Relaxed structures from a DFT study of interstitial H at the Al core of the 30° Shockley partial in AlSb (F-43m)

They can include metastable forms and reference structures, such as a clean host or a free molecule. Learned potentials proposed many of the starting structures, and made any amorphous part.

The defect in the dipole's cell (Al288HSb288, net moment 1 μB), relaxed in r2SCAN:
577
Lattice="23.3494 -21.4254 1.0394 22.1577 21.4254 -0.9375 0 0 17.4789" pbc="T T T"
Sb 13.614 10.234 -0.369
Al 16.152 11.128 -0.253
Al 31.289 11.136 -0.335
Sb 18.728 6.683 -0.203
Sb 26.306 6.665 -0.178
Al 21.257 7.561 -0.171
Al 28.818 7.554 -0.242
Sb 21.226 10.235 -0.186
Sb 28.785 10.225 -0.245
Al 23.751 11.12 -0.184
Sb 16.18 13.811 -0.219
Al 18.719 14.695 -0.152
Al 26.269 14.685 -0.181
Sb 23.868 3.102 -0.089
Al 18.801 4.011 -0.133
Al 26.38 3.993 -0.116
Sb 23.751 13.795 -0.144
Sb 18.792 17.374 -0.072
Sb 26.3 17.361 -0.102
Al 24.001 0.43 0.042
Al 21.328 18.281 -0.045
Sb 14.119 -0.489 0.137
Al 16.575 0.457 0.052
Al 14.141 -3.17 0.297
Al 29.272 -3.13 0.252
Sb 31.909 -7.568 0.429
Sb 34.465 -3.926 0.416
Al 11.681 -6.869 0.495
Sb 11.711 -4.24 0.504
Sb 9.133 -7.635 0.637
Al 34.444 -6.633 0.575
Al 6.644 -3.153 0.768
Al 37.023 -3.075 0.901
Sb 6.696 -0.46 0.928
Al 4.247 0.485 1.038
Sb 44.875 -0.46 1.147
Al 42.369 0.448 1.206
Sb 37.179 -0.409 1.339
Sb 4.608 3.141 1.315
Al 7.177 4.012 1.393
Sb 7.236 6.691 1.496
Al 37.57 4.084 1.605
Sb 37.616 6.744 1.646
Al 9.789 7.55 1.708
Sb 12.44 3.072 1.828
Sb 35.067 3.255 1.801
Al 32.581 7.615 1.799
Sb 32.565 10.276 1.825
Al 12.344 11.173 1.786
Sb 14.909 6.682 1.888
Sb 30.088 6.682 1.934
Sb 17.425 10.247 1.947
Sb 10.435 -0.672 1.994
Al 14.968 4.005 1.962
Al 30.148 4.008 2.002
Sb 22.525 6.668 2.021
Al 17.445 7.569 1.968
Al 25.046 7.553 2.009
Sb 25.01 10.226 1.996
Al 19.958 11.128 1.997
Al 27.528 11.11 1.951
Sb 19.967 13.806 2.04
Sb 27.519 13.782 1.985
Al 22.497 14.695 2.05
Sb 32.735 -0.459 2.138
Sb 20.077 3.112 2.074
Sb 27.648 3.103 2.071
Al 22.6 3.995 2.087
Sb 22.564 17.372 2.13
Al 25.085 18.28 2.109
Sb 25.298 -0.463 2.225
Al 27.807 0.43 2.191
Al 22.915 -17.392 2.347
Sb 17.735 -0.451 2.296
Al 12.82 0.447 2.254
Al 20.244 0.445 2.25
Sb 20.392 -18.299 2.38
Sb 22.987 -14.716 2.434
Al 25.516 -13.825 2.448
Al 22.986 -6.69 2.447
Sb 22.928 -4.017 2.375
Al 17.877 -3.123 2.404
Al 25.451 -3.133 2.381
Al 17.969 -13.803 2.497
Sb 17.973 -11.134 2.527
Sb 25.543 -11.148 2.481
Al 28.077 -10.263 2.533
Al 20.49 -10.248 2.48
Sb 20.465 -7.576 2.463
Sb 28.07 -7.585 2.505
Al 15.416 -6.706 2.547
Sb 15.376 -4.032 2.497
Sb 30.564 -4.018 2.479
Al 33.093 -3.09 2.526
Al 30.607 -6.696 2.59
Al 10.398 -3.286 2.616
Al 35.05 0.715 2.611
Sb 33.164 -11.18 2.701
Al 12.931 -10.288 2.668
Sb 12.917 -7.626 2.706
Sb 35.703 -7.555 2.805
Al 7.871 -6.761 2.838
Sb 7.885 -4.096 2.901
Al 38.255 -6.709 2.996
Al 8.16 0.457 2.998
Sb 38.324 -4.026 3.061
Al 40.884 -3.147 3.159
Sb 3.071 -0.462 3.226
Al 0.576 0.457 3.283
Sb 41.143 -0.475 3.381
Al 38.647 0.402 3.475
Sb 8.501 3.082 3.561
Sb 38.799 3.103 3.733
Al 11.078 3.913 3.945
Sb 11.073 6.616 3.922
Al 36.362 7.616 3.851
Al 33.864 4.181 3.998
Sb 33.827 6.819 3.989
Al 13.603 7.568 4.045
Sb 13.597 10.264 4.006
Al 31.306 11.133 4.033
Al 28.831 7.563 4.131
Sb 28.795 10.235 4.125
Al 16.139 11.141 4.118
Sb 16.256 3.11 4.185
Sb 31.419 3.12 4.17
Al 18.791 4.001 4.24
Sb 18.722 6.675 4.166
Sb 26.318 6.668 4.191
Al 21.253 7.559 4.199
Sb 21.227 10.235 4.182
Al 23.752 11.123 4.184
Sb 16.142 13.823 4.169
Sb 23.763 13.801 4.219
Al 18.69 14.693 4.227
Al 26.284 14.694 4.185
Al 31.511 0.431 4.34
Sb 23.878 3.105 4.281
Al 26.389 3.993 4.254
Sb 18.784 17.371 4.299
Sb 26.341 17.375 4.264
Al 21.315 18.277 4.326
Sb 21.545 -0.454 4.425
Sb 29.02 -0.462 4.419
Al 16.409 0.447 4.448
Al 24.053 0.435 4.41
Sb 24.161 -18.291 4.526
Al 26.698 -17.386 4.545
Al 19.142 -17.397 4.583
Sb 26.778 -14.71 4.637
Al 21.729 -13.822 4.627
Sb 24.25 -7.581 4.641
Sb 19.15 -4.018 4.584
Sb 26.73 -4.024 4.588
Al 21.662 -3.126 4.552
Al 29.258 -3.126 4.63
Sb 13.879 -0.471 4.563
Sb 19.211 -14.718 4.664
Al 29.318 -13.823 4.71
Sb 21.747 -11.145 4.662
Sb 29.357 -11.141 4.732
Al 16.717 -10.252 4.724
Al 24.272 -10.256 4.662
Sb 16.694 -7.584 4.715
Al 19.206 -6.69 4.65
Al 26.779 -6.699 4.671
Al 14.098 -3.14 4.672
Sb 14.211 -11.156 4.82
Sb 31.921 -7.555 4.797
Sb 34.486 -3.919 4.756
Al 31.899 -10.249 4.861
Al 11.622 -6.697 4.873
Sb 11.589 -4 4.889
Sb 9.128 -7.623 5.008
Al 34.469 -6.632 4.994
Al 6.708 -3.158 5.132
Sb 6.97 -0.475 5.237
Al 35.108 0.721 5.231
Al 37.065 -3.106 5.251
Al 4.439 0.454 5.367
Sb 44.821 -0.465 5.548
Al 42.326 0.451 5.617
Sb 37.426 -0.473 5.686
Sb 4.636 3.126 5.672
Al 7.194 4.005 5.741
Al 37.605 4.094 5.934
Sb 7.247 6.686 5.852
Sb 37.628 6.752 6.012
Sb 35.12 3.24 6.125
Al 9.794 7.556 6.067
Sb 12.399 3.047 6.22
Al 32.578 7.624 6.204
Sb 32.564 10.282 6.212
Al 12.333 11.252 6.155
Al 14.945 3.981 6.336
Sb 14.897 6.663 6.25
Sb 30.088 6.678 6.311
Al 17.435 7.56 6.335
Sb 17.421 10.239 6.308
Al 27.526 11.108 6.32
Sb 20.082 3.113 6.44
Sb 27.65 3.104 6.446
Al 30.153 4.001 6.35
Sb 22.527 6.67 6.388
Al 25.047 7.553 6.374
Sb 25.009 10.225 6.364
Al 19.955 11.122 6.363
Sb 19.977 13.8 6.396
Sb 27.512 13.778 6.359
Al 22.504 14.694 6.41
Sb 32.946 -0.336 6.488
Al 22.603 3.997 6.454
Sb 22.569 17.371 6.491
Al 25.091 18.284 6.465
Sb 17.761 -0.457 6.597
Sb 25.295 -0.462 6.626
Al 20.262 0.445 6.581
Al 27.804 0.433 6.608
Al 22.908 -17.388 6.721
Sb 20.384 -18.295 6.753
Sb 22.984 -14.712 6.805
Al 25.512 -13.814 6.82
Sb 20.464 -7.573 6.84
Al 22.985 -6.689 6.822
Sb 15.379 -4.038 6.838
Sb 22.925 -4.016 6.752
Sb 30.597 -3.985 6.836
Al 17.88 -3.128 6.758
Al 25.448 -3.134 6.756
Al 33.11 -2.979 6.81
Al 12.665 0.429 6.805
Al 17.978 -13.797 6.863
Sb 17.976 -11.129 6.901
Sb 25.545 -11.138 6.851
Al 28.08 -10.25 6.905
Al 20.493 -10.245 6.852
Sb 28.069 -7.57 6.868
Al 15.423 -6.711 6.901
Al 30.605 -6.674 6.942
Al 12.931 -10.291 7.004
Sb 12.921 -7.631 7.001
Sb 33.175 -11.177 7.062
Al 7.864 -6.77 7.216
Al 10.372 -3.28 7.191
Sb 35.591 -7.484 7.321
Sb 7.863 -4.109 7.308
Al 38.175 -6.717 7.383
Sb 38.342 -4.029 7.438
Al 40.886 -3.141 7.53
Sb 3.123 -0.456 7.523
Al 0.624 0.457 7.605
Al 7.999 0.486 7.553
Sb 10.367 -0.663 7.806
Sb 41.07 -0.461 7.8
Al 38.578 0.493 7.905
Sb 8.461 3.113 7.951
Sb 38.794 3.161 8.109
Al 36.363 7.622 8.216
Al 11.054 3.929 8.326
Al 33.865 4.055 8.338
Sb 11.064 6.627 8.292
Sb 13.605 10.251 8.34
Sb 33.857 6.727 8.353
Al 13.603 7.561 8.405
Al 31.289 11.137 8.405
Sb 16.276 3.113 8.549
Sb 31.398 3.124 8.546
Sb 18.727 6.684 8.533
Al 28.819 7.554 8.499
Sb 28.786 10.226 8.495
Al 16.145 11.133 8.484
Sb 16.176 13.814 8.501
Al 18.8 4.012 8.604
Al 26.383 3.993 8.624
Sb 26.306 6.666 8.562
Al 21.256 7.563 8.566
Sb 21.226 10.237 8.551
Al 23.75 11.121 8.553
Sb 23.751 13.797 8.59
Al 18.714 14.693 8.581
Al 26.269 14.686 8.556
Sb 26.298 17.362 8.638
Al 31.7 0.467 8.745
Sb 23.87 3.102 8.651
Sb 18.797 17.372 8.665
Al 21.332 18.279 8.695
Sb 21.491 -0.454 8.802
Sb 29.156 -0.441 8.774
Al 24.005 0.431 8.784
Al 16.573 0.456 8.789
Sb 24.173 -18.292 8.887
Al 26.71 -17.39 8.901
Al 21.648 -3.125 8.924
Sb 14.117 -0.489 8.875
Al 19.154 -17.385 8.959
Sb 19.213 -14.71 9.036
Sb 26.781 -14.714 8.997
Al 21.732 -13.818 9
Sb 21.751 -11.142 9.032
Al 24.276 -10.253 9.033
Sb 24.259 -7.577 9.011
Al 19.192 -6.688 9.023
Al 26.788 -6.694 9.044
Sb 19.133 -4.014 8.957
Sb 26.745 -4.016 8.954
Sb 34.57 -3.75 8.97
Al 14.141 -3.17 9.037
Al 29.275 -3.114 8.981
Al 29.324 -13.835 9.071
Sb 29.357 -11.152 9.098
Al 16.706 -10.252 9.094
Sb 16.677 -7.58 9.089
Sb 14.189 -11.135 9.191
Al 31.898 -10.253 9.214
Sb 31.858 -7.566 9.155
Al 11.681 -6.869 9.235
Sb 11.711 -4.239 9.244
Sb 9.132 -7.633 9.377
Al 6.642 -3.152 9.507
Al 34.244 -6.367 9.604
Al 37.091 -3.043 9.601
Sb 6.695 -0.459 9.668
Al 4.246 0.485 9.778
Sb 44.9 -0.464 9.896
Al 42.402 0.448 9.955
Sb 37.251 -0.39 10.064
Sb 4.607 3.141 10.054
Al 7.176 4.013 10.131
Sb 7.237 6.691 10.233
Al 37.596 4.083 10.334
Sb 37.618 6.743 10.383
Al 9.789 7.555 10.443
Al 32.579 7.62 10.536
Al 12.352 11.165 10.509
Sb 12.439 3.073 10.566
Sb 35.084 3.256 10.556
Sb 14.908 6.681 10.613
Sb 32.564 10.279 10.566
Sb 10.435 -0.671 10.732
Al 14.967 4.006 10.696
Al 30.15 4.008 10.736
Sb 30.087 6.682 10.677
Al 17.444 7.569 10.705
Al 25.043 7.555 10.747
Sb 17.425 10.246 10.68
Sb 25.009 10.228 10.735
Al 19.958 11.128 10.734
Al 27.526 11.112 10.689
Sb 27.517 13.784 10.723
Sb 20.074 3.113 10.812
Sb 27.649 3.101 10.81
Al 22.597 3.997 10.823
Sb 22.523 6.67 10.759
Sb 19.974 13.805 10.77
Al 22.501 14.694 10.786
Sb 32.784 -0.707 10.939
Al 27.818 0.426 10.924
Sb 22.562 17.371 10.874
Al 25.084 18.279 10.851
Sb 17.731 -0.451 11.034
Sb 25.305 -0.463 10.963
Al 12.819 0.448 10.992
Al 20.239 0.445 10.986
Sb 20.402 -18.298 11.119
Al 22.922 -17.393 11.088
H 33.377 -5.566 11.065
Sb 22.931 -4.017 11.116
Al 17.877 -3.123 11.143
Al 25.456 -3.133 11.12
Al 35.024 0.669 11.145
Sb 22.986 -14.719 11.174
Al 17.973 -13.804 11.235
Al 25.514 -13.832 11.188
Sb 25.533 -11.158 11.221
Al 20.491 -10.248 11.219
Sb 20.466 -7.576 11.203
Al 22.987 -6.69 11.189
Sb 15.376 -4.032 11.236
Sb 30.526 -4.044 11.199
Al 33.204 -3.808 11.215
Sb 17.973 -11.134 11.266
Al 28.065 -10.279 11.272
Sb 28.031 -7.61 11.252
Al 15.417 -6.707 11.286
Al 30.556 -6.72 11.316
Sb 33.166 -11.175 11.432
Al 12.931 -10.288 11.407
Sb 12.917 -7.626 11.445
Al 10.398 -3.285 11.355
Sb 35.746 -7.575 11.538
Al 7.869 -6.758 11.576
Sb 7.884 -4.094 11.64
Al 38.278 -6.718 11.729
Al 8.16 0.457 11.738
Sb 38.331 -4.031 11.785
Al 40.888 -3.153 11.895
Sb 3.078 -0.463 11.971
Al 0.585 0.456 12.032
Sb 41.153 -0.479 12.122
Al 38.677 0.441 12.197
Sb 8.5 3.082 12.3
Sb 38.819 3.125 12.474
Al 36.363 7.611 12.588
Al 11.077 3.912 12.683
Al 33.827 4.18 12.724
Sb 11.073 6.615 12.658
Sb 33.825 6.816 12.725
Sb 13.611 10.24 12.726
Al 13.61 7.549 12.779
Al 31.303 11.137 12.771
Sb 16.254 3.112 12.922
Sb 31.404 3.093 12.907
Sb 18.721 6.675 12.905
Sb 26.314 6.669 12.928
Al 21.251 7.559 12.938
Al 28.825 7.567 12.866
Sb 21.227 10.235 12.92
Sb 28.792 10.238 12.864
Al 16.148 11.133 12.857
Al 23.752 11.123 12.924
Sb 16.181 13.819 12.894
Al 26.284 14.694 12.925
Al 31.53 0.393 13.016
Sb 23.872 3.105 13.017
Al 18.79 4 12.978
Al 26.382 3.995 12.987
Sb 23.763 13.801 12.959
Al 18.717 14.694 12.964
Sb 18.774 17.373 13.048
Sb 26.341 17.374 13.005
Al 24.042 0.435 13.138
Al 21.309 18.277 13.071
Sb 21.537 -0.456 13.159
Sb 29.026 -0.467 13.154
Al 16.407 0.449 13.186
Sb 24.163 -18.292 13.269
Al 19.165 -17.389 13.324
Al 26.7 -17.388 13.287
Sb 19.149 -4.02 13.324
Sb 26.737 -4.028 13.327
Al 21.661 -3.127 13.291
Sb 13.877 -0.47 13.302
Sb 19.214 -14.713 13.405
Sb 26.777 -14.713 13.377
Al 21.732 -13.82 13.368
Al 29.319 -13.828 13.449
Sb 21.746 -11.144 13.403
Al 24.271 -10.258 13.403
Sb 24.244 -7.582 13.388
Al 19.205 -6.692 13.391
Al 26.772 -6.704 13.419
Al 14.097 -3.14 13.411
Al 29.269 -3.13 13.364
Sb 29.356 -11.148 13.469
Al 16.716 -10.255 13.463
Sb 16.693 -7.586 13.455
Sb 31.919 -7.564 13.522
Sb 14.209 -11.16 13.559
Al 31.898 -10.253 13.593
Al 11.621 -6.696 13.612
Sb 11.589 -3.999 13.628
Sb 34.536 -3.998 13.586
Sb 9.126 -7.62 13.746
Al 34.486 -6.686 13.703
Al 6.708 -3.158 13.872
Al 37.079 -3.139 13.981
Sb 6.973 -0.475 13.978
Al 4.443 0.452 14.111
Al 35.025 0.704 14.096
Sb 44.816 -0.465 14.292
Sb 37.379 -0.474 14.354
Al 42.319 0.449 14.363
Sb 4.637 3.124 14.414
Al 7.194 4.001 14.482
Sb 7.246 6.681 14.593
Al 37.606 4.084 14.675
Sb 35.099 3.248 14.846
Sb 37.619 6.743 14.754
Al 9.794 7.545 14.808
Al 32.572 7.625 14.94
Sb 32.561 10.283 14.948
Al 12.351 11.142 14.901
Sb 12.399 3.047 14.96
Sb 14.898 6.66 14.993
Sb 30.082 6.679 15.044
Sb 17.424 10.235 15.05
Al 14.946 3.978 15.077
Al 30.137 4.002 15.078
Sb 22.525 6.67 15.128
Al 17.437 7.556 15.076
Al 25.045 7.553 15.113
Sb 25.008 10.225 15.104
Al 19.959 11.121 15.104
Al 27.524 11.109 15.06
Sb 19.982 13.798 15.142
Sb 27.511 13.779 15.1
Sb 32.884 -0.433 15.221
Sb 20.08 3.113 15.179
Sb 27.636 3.102 15.18
Al 22.601 3.997 15.192
Al 22.508 14.693 15.154
Sb 22.568 17.371 15.233
Al 25.091 18.283 15.205
Sb 17.759 -0.456 15.336
Al 20.26 0.445 15.319
Al 27.772 0.429 15.323
Sb 25.272 -0.468 15.353
Sb 20.386 -18.298 15.5
Al 22.91 -17.39 15.464
Sb 22.984 -14.714 15.546
Sb 22.925 -4.02 15.491
Al 17.878 -3.128 15.497
Al 25.448 -3.138 15.491
Al 12.666 0.429 15.545
Al 17.973 -13.804 15.604
Al 25.512 -13.817 15.56
Sb 17.971 -11.134 15.642
Sb 25.544 -11.141 15.59
Al 28.08 -10.257 15.642
Al 20.489 -10.25 15.593
Sb 20.459 -7.577 15.582
Sb 28.079 -7.578 15.612
Al 15.422 -6.712 15.64
Al 22.979 -6.693 15.566
Sb 15.378 -4.039 15.577
Sb 30.588 -4.008 15.581
Al 33.125 -3.086 15.629
Al 12.93 -10.293 15.743
Sb 12.92 -7.633 15.739
Al 30.623 -6.694 15.683
Sb 33.165 -11.187 15.803
Sb 35.723 -7.599 15.928
Al 10.373 -3.28 15.93
Al 7.863 -6.769 15.956
Sb 7.864 -4.109 16.047
Al 38.258 -6.707 16.114
Sb 38.315 -4.017 16.202
Al 40.869 -3.14 16.282
Sb 3.121 -0.456 16.264
Al 0.622 0.457 16.347
Al 8.001 0.484 16.294
Sb 10.37 -0.664 16.547
Sb 41.011 -0.454 16.525
Al 38.496 0.486 16.657
Sb 8.462 3.111 16.692
Sb 38.772 3.152 16.859
Sb 11.063 6.623 17.035
Al 36.356 7.617 16.96
Al 11.055 3.926 17.067
Al 33.848 4.052 17.088
Sb 33.849 6.723 17.084
Al 13.606 7.545 17.156
Sb 16.276 3.113 17.292
Sb 31.377 3.129 17.272
Al 31.585 0.468 17.388
Sb 21.489 -0.455 17.54
Sb 29.085 -0.461 17.493
Sb 24.174 -18.292 17.629
Al 26.711 -17.389 17.643
Al 19.139 -17.393 17.7
Sb 26.782 -14.714 17.737
Al 21.727 -13.822 17.739
Sb 19.131 -4.015 17.696
Sb 26.74 -4.021 17.694
Al 21.646 -3.126 17.662
Sb 19.206 -14.716 17.777
Al 29.325 -13.836 17.812
Sb 29.358 -11.152 17.838
Sb 21.749 -11.146 17.772
Al 16.703 -10.255 17.834
Al 24.275 -10.256 17.773
Sb 16.674 -7.582 17.829
Sb 24.262 -7.58 17.752
Al 19.188 -6.689 17.763
Al 26.793 -6.697 17.781
Sb 14.186 -11.139 17.93
Al 31.9 -10.263 17.965
